{"compound": "(011̄8)-oriented boron monosulfide surface", "space_group": "No. 160", "method": "r²SCAN+rVV10", "remark": "may be polar", "γ_surf [J m-2]": 1.01}
{"compound": "(312̄)-oriented Rb₄TiO₄ surface", "space_group": "No. 2", "method": "r2SCAN", "γ_surf [J m-2]": 0.34}
{"compound": "(101̄1)-oriented Ca₂CuSi₃ surface", "space_group": "No. 191", "method": "r2SCAN", "γ_surf [J m-2]": 1.23}
{"compound": "(001)-oriented YBi₂₂MoAs₈Te₂₄ surface", "space_group": "No. 8", "method": "r²SCAN+rVV10", "remark": "may be polar", "γ_surf [J m-2]": 0.36}
{"compound": "Tl2TiO3", "space_group": "Pnma", "system": "(102) surface", "method": "r²SCAN+rVV10", "γ_surf [J m-2]": 0.45}
{"compound": "(301)-oriented TiMo₂B₂ surface", "space_group": "No. 127", "method": "r2SCAN", "γ_surf [J m-2]": 3.37}
{"compound": "(100)-oriented LaCoGe₃ surface", "space_group": "No. 107", "system": "no spin", "method": "r2SCAN", "γ_surf [J m-2]": 1.05}
{"compound": "(001)-oriented Hf₂IrN₂ surface", "space_group": "No. 139", "method": "r2SCAN", "γ_surf [J m-2]": 1.62}
{"compound": "(111)-oriented CaMg₂Zn₁₂GeF₃₂ surface", "space_group": "No. 5", "method": "r²SCAN+rVV10", "γ_surf [J m-2]": 0.69}
{"compound": "(0001)-oriented Zr₁₅WO₉N₁₆ surface", "space_group": "No. 146", "method": "PBEsol", "γ_surf [J m-2]": 1.27}
{"compound": "(001)-oriented TiFe₃Co₂N surface", "space_group": "No. 123", "method": "r2SCAN", "γ_surf [J m-2]": 1.53}
{"compound": "(001)-oriented HfAl₂Ge surface", "space_group": "No. 139", "method": "PBEsol", "γ_surf [J m-2]": 1.36}
{"compound": "(102̄)-oriented Mg₅Zn₂O₇ surface", "space_group": "No. 12", "method": "r2SCAN", "γ_surf [J m-2]": 1.02}
{"compound": "(150)-oriented Mg₃In₄ surface", "space_group": "No. 65", "method": "r²SCAN+rVV10", "γ_surf [J m-2]": 0.69}
{"compound": "(0001)-oriented Pt₂Cu surface", "space_group": "No. 164", "method": "r²SCAN+rVV10", "γ_surf [J m-2]": 1.52}
{"compound": "Rb2MgZn2Si2H10", "space_group": "P-1", "system": "(100) surface", "method": "r2SCAN", "γ_surf [J m-2]": 0.11}
{"compound": "CuMgSiPN4", "space_group": "I-4", "system": "(110) surface", "method": "r2SCAN", "γ_surf [J m-2]": 2.13}
{"compound": "(112)-oriented LiPa₃O₈ surface", "space_group": "No. 139", "method": "r2SCAN", "γ_surf [J m-2]": 0.77}
{"compound": "(100)-oriented Co₅Rh₆Si surface", "space_group": "No. 123", "method": "r2SCAN", "γ_surf [J m-2]": 2.09}
{"compound": "(101̄3)-oriented molybdenum tetraboride surface", "space_group": "No. 164", "method": "r²SCAN+rVV10", "γ_surf [J m-2]": 3.33}
{"compound": "(101̄0)-oriented La₃TaSe₃S₄ surface", "space_group": "No. 173", "method": "r2SCAN", "γ_surf [J m-2]": 0.40}
{"compound": "(100)-oriented K₄Cu₃NiS₅ surface", "space_group": "No. 6", "method": "r2SCAN", "γ_surf [J m-2]": 0.20}
{"compound": "(100)-oriented Zn₃SbTe₂ surface", "space_group": "No. 36", "method": "r²SCAN+rVV10", "γ_surf [J m-2]": 0.41}
{"compound": "(010)-oriented Cu₅Au₄Si surface", "space_group": "No. 65", "method": "r2SCAN", "γ_surf [J m-2]": 1.07}